Computed values

HISS gives an As dangling bond (backed by two Ga and one In) with Se in place of the As near the interface of Al2O3 on In0.5Ga0.5As(110) (depth 0.6 Å in In<sub>0.5</sub>Ga<sub>0.5</sub>As from interface 1, upper In<sub>0.5</sub>Ga<sub>0.5</sub>As(110)/Al<sub>2</sub>O<sub>3</sub> interface) (remark: one site in one model; shallow levels aren't counted) a thermodynamically stable charge state for all Fermi levels in the In<sub>0.5</sub>Ga<sub>0.5</sub>As gap of 0.00 e.